DFT results

According to r²SCAN+SOC, mobile holes (h⁺) in tetragonal KMgCl₃ in P4/mbm, no. 127 has a S at carrier concentration 1e+18 cm⁻³ and T = 600 K of 754 μV K⁻¹, a S at carrier concentration 1e+19 cm⁻³ and T = 600 K of 556 μV K⁻¹, a S at carrier concentration 1e+20 cm⁻³ and T = 600 K of 359 μV K⁻¹ and a S at carrier concentration 1e+21 cm⁻³ and T = 600 K of 169 μV K⁻¹. According to HSE06+SOC, conduction electrons in tetragonal BaLa₂ZnO₅ in I4/mcm, no. 140 has a S at carrier concentration 1e+18 cm⁻³ and T = 600 K of -569 μV K⁻¹, a S at carrier concentration 1e+19 cm⁻³ and T = 600 K of -372 μV K⁻¹, a S at carrier concentration 1e+20 cm⁻³ and T = 600 K of -184 μV K⁻¹ and a S at carrier concentration 1e+21 cm⁻³ and T = 600 K of -49 μV K⁻¹. At the r²SCAN+SOC level, mobile holes (h⁺) in cubic Cs₂ZrCl₆ in Fm3̄m, no. 225 shows a S at carrier concentration 1e+18 cm⁻³ and T = 600 K of 802 μV K⁻¹, a S at carrier concentration 1e+19 cm⁻³ and T = 600 K of 604 μV K⁻¹, a S at carrier concentration 1e+20 cm⁻³ and T = 600 K of 406 μV K⁻¹ and a S at carrier concentration 1e+21 cm⁻³ and T = 600 K of 208 μV K⁻¹. According to HSE06+SOC, mobile holes (h⁺) in monoclinic KScH₂As₂O₈ in C2/c, no. 15 (remark: The holes are so heavy that they may hop rather than move in bands, which the calculation assumes) has a S at carrier concentration 1e+18 cm⁻³ and T = 600 K of 843 μV K⁻¹, a S at carrier concentration 1e+19 cm⁻³ and T = 600 K of 644 μV K⁻¹, a S at carrier concentration 1e+20 cm⁻³ and T = 600 K of 446 μV K⁻¹ and a S at carrier concentration 1e+21 cm⁻³ and T = 600 K of 250 μV K⁻¹. At the HSE06+SOC level, conduction electrons in tetragonal SrLaAlO₄ in I4mm, no. 107 shows a S at carrier concentration 1e+18 cm⁻³ and T = 600 K of -518 μV K⁻¹, a S at carrier concentration 1e+19 cm⁻³ and T = 600 K of -322 μV K⁻¹ and a S at carrier concentration 1e+20 cm⁻³ and T = 600 K of -142 μV K⁻¹. According to r²SCAN+SOC, mobile holes (h⁺) in α-SnS in Pnma, no. 62 (remark: The undoped crystal's own electrons and holes change the coefficient by 10 μV/K or more up to 10¹⁸ per cm³ at 900 K, and the second set's often at heavier doping and lower temperature too. Those values hang on the gap, and on giving electrons and holes the same relaxation time. r2SCAN usually makes a gap too narrow. HSE06 gives these bands a gap of 1.17 eV) has a S at carrier concentration 1e+18 cm⁻³ and T = 600 K of 600 μV K⁻¹, a S at carrier concentration 1e+19 cm⁻³ and T = 600 K of 403 μV K⁻¹, a S at carrier concentration 1e+20 cm⁻³ and T = 600 K of 213 μV K⁻¹ and a S at carrier concentration 1e+21 cm⁻³ and T = 600 K of 69 μV K⁻¹. According to r²SCAN+SOC, conduction electrons in cubic MgTiIrGa in F4̄3m, no. 216 (remark: The undoped crystal's own electrons and holes change the coefficient by 10 μV/K or more up to 10¹⁹ per cm³ at 900 K, and the second set's often at heavier doping and lower temperature too. Those values hang on the gap, and on giving electrons and holes the same relaxation time. HSE06 gives these bands a gap of 1.49 eV) has a S at carrier concentration 1e+18 cm⁻³ and T = 600 K of -857 μV K⁻¹, a S at carrier concentration 1e+19 cm⁻³ and T = 600 K of -659 μV K⁻¹, a S at carrier concentration 1e+20 cm⁻³ and T = 600 K of -462 μV K⁻¹ and a S at carrier concentration 1e+21 cm⁻³ and T = 600 K of -269 μV K⁻¹. According to HSE06+SOC, conduction electrons in cubic pyrochlore Bi₂Ti₂O₇ has a S at carrier concentration 1e+18 cm⁻³ and T = 600 K of -731 μV K⁻¹, a S at carrier concentration 1e+19 cm⁻³ and T = 600 K of -533 μV K⁻¹, a S at carrier concentration 1e+20 cm⁻³ and T = 600 K of -337 μV K⁻¹ and a S at carrier concentration 1e+21 cm⁻³ and T = 600 K of -154 μV K⁻¹. At the HSE06+SOC level, holes in CaMgNiH4 in P213 shows a S at carrier concentration 1e+18 cm⁻³ and T = 600 K of 785 μV K⁻¹, a S at carrier concentration 1e+19 cm⁻³ and T = 600 K of 586 μV K⁻¹, a S at carrier concentration 1e+20 cm⁻³ and T = 600 K of 388 μV K⁻¹ and a S at carrier concentration 1e+21 cm⁻³ and T = 600 K of 190 μV K⁻¹. At the r²SCAN+SOC level, mobile holes (h⁺) in baddeleyite (ZrO₂) shows a S at carrier concentration 1e+18 cm⁻³ and T = 600 K of 754 μV K⁻¹, a S at carrier concentration 1e+19 cm⁻³ and T = 600 K of 555 μV K⁻¹, a S at carrier concentration 1e+20 cm⁻³ and T = 600 K of 357 μV K⁻¹ and a S at carrier concentration 1e+21 cm⁻³ and T = 600 K of 162 μV K⁻¹. At the r²SCAN+SOC level, conduction electrons in sulvanite-type Cu₃VSe₄ (remark: The undoped crystal's own electrons and holes change the coefficient by 10 μV/K or more up to 10¹⁹ per cm³ at 900 K, and the second set's often at heavier doping and lower temperature too. Those values, of which some even have their sign reversed, hang on the gap, and on giving electrons and holes the same relaxation time. r2SCAN usually makes a gap too narrow. HSE06 gives these bands a gap of 1.69 eV) shows a S at carrier concentration 1e+18 cm⁻³ and T = 600 K of -764 μV K⁻¹, a S at carrier concentration 1e+19 cm⁻³ and T = 600 K of -572 μV K⁻¹, a S at carrier concentration 1e+20 cm⁻³ and T = 600 K of -374 μV K⁻¹ and a S at carrier concentration 1e+21 cm⁻³ and T = 600 K of -187 μV K⁻¹. At the HSE06+SOC level, conduction electrons in rhombohedral Mg₂ZnMoO₆ in R3, no. 146 shows a S at carrier concentration 1e+18 cm⁻³ and T = 600 K of -815 μV K⁻¹, a S at carrier concentration 1e+19 cm⁻³ and T = 600 K of -616 μV K⁻¹, a S at carrier concentration 1e+20 cm⁻³ and T = 600 K of -418 μV K⁻¹ and a S at carrier concentration 1e+21 cm⁻³ and T = 600 K of -220 μV K⁻¹. According to r²SCAN+SOC, mobile holes (h⁺) in monoclinic Li₂Nb₄O₁₁ in C2/c, no. 15 has a S at carrier concentration 1e+18 cm⁻³ and T = 600 K of 765 μV K⁻¹, a S at carrier concentration 1e+19 cm⁻³ and T = 600 K of 567 μV K⁻¹, a S at carrier concentration 1e+20 cm⁻³ and T = 600 K of 371 μV K⁻¹ and a S at carrier concentration 1e+21 cm⁻³ and T = 600 K of 189 μV K⁻¹. According to HSE06+SOC, mobile holes (h⁺) in cubic Mg₃ZnO₄ in Pm3̄m, no. 221 has a S at carrier concentration 1e+18 cm⁻³ and T = 600 K of 744 μV K⁻¹, a S at carrier concentration 1e+19 cm⁻³ and T = 600 K of 546 μV K⁻¹, a S at carrier concentration 1e+20 cm⁻³ and T = 600 K of 347 μV K⁻¹ and a S at carrier concentration 1e+21 cm⁻³ and T = 600 K of 150 μV K⁻¹. At the r²SCAN+SOC level, mobile holes (h⁺) in monoclinic Mg₃MoN₄ in C2/m, no. 12 shows a S at carrier concentration 1e+18 cm⁻³ and T = 600 K of 595 μV K⁻¹, a S at carrier concentration 1e+19 cm⁻³ and T = 600 K of 398 μV K⁻¹, a S at carrier concentration 1e+20 cm⁻³ and T = 600 K of 209 μV K⁻¹ and a S at carrier concentration 1e+21 cm⁻³ and T = 600 K of 74 μV K⁻¹. According to HSE06+SOC, conduction electrons in tetragonal Li₂La₂Ti₃O₁₀ in I4/mmm, no. 139 has a S at carrier concentration 1e+18 cm⁻³ and T = 600 K of -532 μV K⁻¹, a S at carrier concentration 1e+19 cm⁻³ and T = 600 K of -334 μV K⁻¹, a S at carrier concentration 1e+20 cm⁻³ and T = 600 K of -139 μV K⁻¹ and a S at carrier concentration 1e+21 cm⁻³ and T = 600 K of -55 μV K⁻¹. According to HSE06+SOC, mobile holes (h⁺) in monoclinic AgIn(SO₄)₂ in C2/m, no. 12 (remark: The holes are so heavy that they may hop rather than move in bands, which the calculation assumes) has a S at carrier concentration 1e+18 cm⁻³ and T = 600 K of 809 μV K⁻¹, a S at carrier concentration 1e+19 cm⁻³ and T = 600 K of 610 μV K⁻¹, a S at carrier concentration 1e+20 cm⁻³ and T = 600 K of 412 μV K⁻¹ and a S at carrier concentration 1e+21 cm⁻³ and T = 600 K of 210 μV K⁻¹. According to r²SCAN+SOC, conduction electrons in triclinic Ge₄SeS₃ in P1̄, no. 2 has a S at carrier concentration 1e+18 cm⁻³ and T = 600 K of -651 μV K⁻¹, a S at carrier concentration 1e+19 cm⁻³ and T = 600 K of -453 μV K⁻¹, a S at carrier concentration 1e+20 cm⁻³ and T = 600 K of -262 μV K⁻¹ and a S at carrier concentration 1e+21 cm⁻³ and T = 600 K of -91 μV K⁻¹. According to r²SCAN+SOC, conduction electrons in tetragonal SrPtGe₃ in I4mm, no. 107 (remark: The undoped crystal's own electrons and holes change the coefficient by 10 μV/K or more up to 10²¹ per cm³ at 300 K, up to 10²¹ at 600 K and up to 10²¹ at 900 K, and the second set's often at heavier doping and lower temperature too. Those values hang on the overlap, and on giving electrons and holes the same relaxation time. HSE06 gives these bands no gap) has a S at carrier concentration 1e+18 cm⁻³ and T = 600 K of -7 μV K⁻¹, a S at carrier concentration 1e+19 cm⁻³ and T = 600 K of -7 μV K⁻¹, a S at carrier concentration 1e+20 cm⁻³ and T = 600 K of -7 μV K⁻¹ and a S at carrier concentration 1e+21 cm⁻³ and T = 600 K of -9 μV K⁻¹. At the HSE06+SOC level, electrons in LaCuMg2S4 in Cmcm shows a S at carrier concentration 1e+18 cm⁻³ and T = 600 K of -481 μV K⁻¹, a S at carrier concentration 1e+19 cm⁻³ and T = 600 K of -286 μV K⁻¹ and a S at carrier concentration 1e+20 cm⁻³ and T = 600 K of -120 μV K⁻¹. At the HSE06+SOC level, conduction electrons in monoclinic RbSb₂ in C2/m, no. 12 shows a S at carrier concentration 1e+18 cm⁻³ and T = 600 K of -599 μV K⁻¹, a S at carrier concentration 1e+19 cm⁻³ and T = 600 K of -404 μV K⁻¹, a S at carrier concentration 1e+20 cm⁻³ and T = 600 K of -225 μV K⁻¹ and a S at carrier concentration 1e+21 cm⁻³ and T = 600 K of -91 μV K⁻¹. According to HSE06+SOC, conduction electrons in trigonal Zn₂SnF₆ in P3̄1m, no. 162 has a S at carrier concentration 1e+18 cm⁻³ and T = 600 K of -509 μV K⁻¹, a S at carrier concentration 1e+19 cm⁻³ and T = 600 K of -313 μV K⁻¹, a S at carrier concentration 1e+20 cm⁻³ and T = 600 K of -136 μV K⁻¹ and a S at carrier concentration 1e+21 cm⁻³ and T = 600 K of -62 μV K⁻¹. According to r²SCAN+SOC, mobile holes (h⁺) in tetragonal Rb₂(N₃)I in P4/mbm, no. 127 has a S at carrier concentration 1e+18 cm⁻³ and T = 600 K of 772 μV K⁻¹, a S at carrier concentration 1e+19 cm⁻³ and T = 600 K of 574 μV K⁻¹, a S at carrier concentration 1e+20 cm⁻³ and T = 600 K of 376 μV K⁻¹ and a S at carrier concentration 1e+21 cm⁻³ and T = 600 K of 184 μV K⁻¹. At the r²SCAN+SOC level, mobile holes (h⁺) in monoclinic Cs₂SiSe₄ in C2/m, no. 12 shows a S at carrier concentration 1e+18 cm⁻³ and T = 600 K of 670 μV K⁻¹, a S at carrier concentration 1e+19 cm⁻³ and T = 600 K of 472 μV K⁻¹, a S at carrier concentration 1e+20 cm⁻³ and T = 600 K of 274 μV K⁻¹ and a S at carrier concentration 1e+21 cm⁻³ and T = 600 K of 84 μV K⁻¹. According to HSE06+SOC, conduction electrons in orthorhombic Cu₂ZnGeSe₂S₂ in Pmn2₁, no. 31 has a S at carrier concentration 1e+18 cm⁻³ and T = 600 K of -377 μV K⁻¹, a S at carrier concentration 1e+19 cm⁻³ and T = 600 K of -199 μV K⁻¹ and a S at carrier concentration 1e+20 cm⁻³ and T = 600 K of -116 μV K⁻¹. According to r²SCAN+SOC, mobile holes (h⁺) in hexagonal W₃MoSe₈ in P6̄m2, no. 187 (remark: The undoped crystal's own electrons and holes change the coefficient by 10 μV/K or more up to 10¹⁸ per cm³ at 900 K, and the second set's often at heavier doping and lower temperature too. Those values hang on the gap, and on giving electrons and holes the same relaxation time. r2SCAN usually makes a gap too narrow. HSE06 gives these bands a gap of 1.31 eV) has a S at carrier concentration 1e+18 cm⁻³ and T = 600 K of 608 μV K⁻¹, a S at carrier concentration 1e+19 cm⁻³ and T = 600 K of 411 μV K⁻¹, a S at carrier concentration 1e+20 cm⁻³ and T = 600 K of 226 μV K⁻¹ and a S at carrier concentration 1e+21 cm⁻³ and T = 600 K of 70 μV K⁻¹. At the HSE06+SOC level, electrons in KTlO2 in R-3m shows a S at carrier concentration 1e+18 cm⁻³ and T = 600 K of -440 μV K⁻¹, a S at carrier concentration 1e+19 cm⁻³ and T = 600 K of -247 μV K⁻¹ and a S at carrier concentration 1e+20 cm⁻³ and T = 600 K of -90 μV K⁻¹. According to r²SCAN+SOC, conduction electrons in hexagonal Sr₄Mg₃F₁₄ in P6̄2m, no. 189 has a S at carrier concentration 1e+18 cm⁻³ and T = 600 K of -504 μV K⁻¹, a S at carrier concentration 1e+19 cm⁻³ and T = 600 K of -308 μV K⁻¹ and a S at carrier concentration 1e+20 cm⁻³ and T = 600 K of -131 μV K⁻¹. According to HSE06+SOC, electrons in SiOF2 in Pnna has a S at carrier concentration 1e+18 cm⁻³ and T = 600 K of -519 μV K⁻¹, a S at carrier concentration 1e+19 cm⁻³ and T = 600 K of -323 μV K⁻¹ and a S at carrier concentration 1e+20 cm⁻³ and T = 600 K of -146 μV K⁻¹. According to HSE06+SOC, mobile holes (h⁺) in hemimorphite (Zn₄Si₂O₇(OH)₂·H₂O) has a S at carrier concentration 1e+18 cm⁻³ and T = 600 K of 814 μV K⁻¹, a S at carrier concentration 1e+19 cm⁻³ and T = 600 K of 616 μV K⁻¹, a S at carrier concentration 1e+20 cm⁻³ and T = 600 K of 417 μV K⁻¹ and a S at carrier concentration 1e+21 cm⁻³ and T = 600 K of 218 μV K⁻¹. According to HSE06+SOC, conduction electrons in triclinic CaPO₃F·2H₂O in P1̄, no. 2 has a S at carrier concentration 1e+18 cm⁻³ and T = 600 K of -500 μV K⁻¹, a S at carrier concentration 1e+19 cm⁻³ and T = 600 K of -304 μV K⁻¹ and a S at carrier concentration 1e+20 cm⁻³ and T = 600 K of -129 μV K⁻¹. At the HSE06+SOC level, electrons in SnO in Pbcm shows a S at carrier concentration 1e+18 cm⁻³ and T = 600 K of -603 μV K⁻¹, a S at carrier concentration 1e+19 cm⁻³ and T = 600 K of -406 μV K⁻¹, a S at carrier concentration 1e+20 cm⁻³ and T = 600 K of -220 μV K⁻¹ and a S at carrier concentration 1e+21 cm⁻³ and T = 600 K of -77 μV K⁻¹.